Computed values

initially bare Co(0001), after adsorbing 9.5 Cl per nm² (0.63 nm² cell) was studied in r2SCAN+rVV10 (remark: from a provisional projection), where its mean ICOHP of the intact Co–Co back bonds before modification, for surface Co bonded to 1 Cl of the added atoms equals -1.26 eV and its average back-bond ICOHP to Co after surface modification (unbroken bonds, surface Co with 1 added Cl) equals -1.22 eV.